DFT results

| Compound | Symmetry | Case | Theory | Remark | Substitution energy [eV] |
|---|---|---|---|---|---|
| ZnAg4Sr | No. 156 | Y-for-Sr substitution (YSr), 1 out of 9 | r2SCAN | - | 0.28 |
| VRh3 | Pm-3m | Au substituting for Rh, 1 in 24 | MACE-MPA-0 (machine-learned potential) | - | 0.78 |
| AuTi3C | No. 221 | B-for-C substitution (BC), 1 out of 8 | AM05 | doubtful: it includes the strain energy of another functional's geometry | 1.50 |
| SrPdP | I41md | B substituting for P, 1 in 10 | r2SCAN | - | 2.67 |
| chalcopyrite AlCuSe2 | No. 122 | Ir-for-Al substitution (IrAl), 1 out of 10 | r2SCAN+D3(BJ)-ATM | doubtful: it includes the strain energy of another functional's geometry | 3.85 |
| Hf3Si2 | No. 127 | Ge-for-Si substitution (GeSi), 1 out of 12 | r2SCAN | - | 0.23 |
| LaMg3Ca2 | No. 123 | Sr-for-La substitution (SrLa), 1 out of 4 | PBEsol | - | 0.16 |
| Ru2B3 | No. 194 | Nb-for-Ru substitution (NbRu), 1 out of 16 | BEEF-vdW | doubtful: it includes the strain energy of another functional's geometry | 0.31 |
| stannite CdCu2GeSe4 | - | Sn-for-Cu substitution (SnCu), 1 out of 8 | HSE06 | doubtful: it includes the strain energy of another functional's geometry | 2.36 |
| Al11Ti5 | No. 99 | Pb-for-Al substitution (PbAl) (site 7 of 7), 1 out of 22 | PBEsol | - | 1.52 |
| Hf2Ge | I4/mcm | Sb substituting for Ge, 1 in 8 | r2SCAN+SOC | doubtful: it includes the strain energy of another functional's geometry | 0.83 |
| CaPd6Bi | P4/mmm | Sc substituting for Ca, 1 in 4 | PET-OMat-S (machine-learned potential) | - | -1.31 |
| Al4Nb2Y | No. 139 | W-for-Nb substitution (WNb), 1 out of 8 | OFR2 | doubtful: it includes the strain energy of another functional's geometry | 0.42 |
| Hg3ZnS2Se2 | Cmm2 | Bi substituting for Zn, 1 in 4 | AM05 | doubtful: it includes the strain energy of another functional's geometry | 1.72 |
| BiY2O2 | No. 139 | Ga-for-Bi substitution (GaBi), 1 out of 5 | r2SCAN | - | 1.58 |
| InZnRbAs2 | No. 12 | Cu-for-Zn substitution (CuZn), 1 out of 6 | MACE-MPA-0 (machine-learned potential) | - | 0.56 |
| AlTi2C MAX phase | - | W-for-Ti substitution (WTi), 1 out of 16 | revTPSS | doubtful: it includes the strain energy of another functional's geometry | 0.69 |
| Sr2CuO3 | Immm | Bi substituting for Cu, 1 in 5 | PBEsol | - | 1.09 |
| YRuGa5 | P4/mmm | Co substituting for Ru, 1 in 4 | optB88-vdW | doubtful: it includes the strain energy of another functional's geometry | 0.12 |
| YRuP | P-62m | Co substituting for Ru, 1 in 9 | HSE06 | - | 1.28 |
| V2Mo2S7Se | No. 156 | Sc-for-Mo substitution (Sc(Mo)) (site 1 of 2), 1 out of 6 | rVV10 | - | -0.09 |
| Al5In2As6Sb | No. 8 | Zn-for-Al substitution (ZnAl) (site 1 of 5), 1 out of 10 | r2SCAN | - | 1.19 |
| RhMoNbTa | No. 216 | Au-for-Rh substitution (AuRh), 1 out of 8 | r2SCAN | - | 1.39 |
| AgVZr | No. 129 | Nb-for-vanadium substitution (Nb(V)), 1 out of 8 | r2SCAN+SOC | doubtful: it includes the strain energy of another functional's geometry | 0.13 |
| ZnCd2SSe2 | No. 156 | Al-for-Zn substitution (AlZn), 1 out of 4 | PBEsol | - | 0.46 |
| BiGa5Sr5 | No. 187 | Pb-for-Bi substitution (PbBi), 1 out of 4 | r2SCAN | - | 0.50 |
| LaPS | No. 62 | Si-for-P substitution (SiP), 1 out of 8 | r2SCAN | - | 1.23 |
| GaCu8Y3 | No. 8 | Pd-for-Cu substitution (PdCu) (site 2 of 4), 1 out of 24 | HSE06 | doubtful: it includes the strain energy of another functional's geometry | -1.43 |
| MoSi2-type AlAu2 | No. 139 | Mg-for-Al substitution (MgAl), 1 out of 9 | LDA | doubtful: it includes the strain energy of another functional's geometry | -0.41 |
| LiBaAs | P-6m2 | Sr substituting for Ba, 1 in 8 | LDA | doubtful: it includes the strain energy of another functional's geometry | 0.04 |
| Ir3RuY2Si4 | No. 115 | Ge-for-Si substitution (GeSi) (site 2 of 3), 1 out of 16 | rMS-RPBEl | doubtful: it includes the strain energy of another functional's geometry | 0.51 |
| 6R-TaS2 | No. 160 | Pd-for-Ta substitution (PdTa) (site 1 of 2), 1 out of 8 | mBEEF | doubtful: it includes the strain energy of another functional's geometry | 2.83 |